Computed values

Crystal, System, Functional, Remark, Result
the reaction HCHO* → HCO* + H* on Mo(110) precovered with 2.9 (CH3)3CN per nm², 1.75 nm² cell, harmonic transition-state theory on optB88-vdW//rev-vdW-DF2, the same calculation in rev-vdW-DF2 missed its lab check on clean surfaces' barriers, "log10 k_fwd (s⁻¹) at 200 °C 10.2; log10 k_fwd (s⁻¹) at 300 °C 10.8; log10 k_fwd (s⁻¹) at 400 °C 11.2; common logarithm of the rate constant of the back reaction in s⁻¹ per site, at 300 °C and unit coverages 6.4"
dissociation of adsorbed CH2C(O)CHCO into adsorbed CHC(O)CHCO and H on Rh(100), -, harmonic transition-state theory on rev-vdW-DF2, this method missed its lab check on barriers, "log10 k_fwd (s⁻¹) at 200 °C 4.5; log10 k_fwd (s⁻¹) at 300 °C 6.1; log10 k_fwd (s⁻¹) at 400 °C 7.2; common logarithm of the rate constant of the back reaction in s⁻¹ per site, at 300 °C and unit coverages 7.6"
SiHI(ads) → SiI(ads) + H(ads) on tetragonal MoSi2(110) (Mo/Si termination), -, harmonic transition-state theory on RPBE//rev-vdW-DF2, "only an estimate, as no saddle converged; further bonds break past the saddle", "log10 k_fwd (s⁻¹) at 200 °C 12.3; log10 k_fwd (s⁻¹) at 300 °C 12.3; log10 k_fwd (s⁻¹) at 400 °C 12.4; common logarithm of the rate constant of the back reaction in s⁻¹ per site, at 300 °C and unit coverages 10.8"
surface reaction Ir(MeNC(Me)NMe)(CO)2(a) → Ir(CH3NC(CH3)NCH2)(CO)2(a) + H(a) on Ir(111) with a preadsorbed CN density of 6.2 nm⁻², "1.61 nm² cell, Me-amd: N,N'-dimethylacetamidinate", harmonic transition-state theory on rev-vdW-DF2, "this method missed its lab check on clean surfaces' barriers; the layer rearranges into a higher form than its reference, and a lower one may exist; the search may have missed a lower arrangement of the layer", "log10 k_fwd (s⁻¹) at 200 °C 1.7; log10 k_fwd (s⁻¹) at 300 °C 3.3; log10 k_fwd (s⁻¹) at 400 °C 4.4; common logarithm of the reaction probability per surface collision from the gas phase at 300 °C, layer blocking not included 0.0"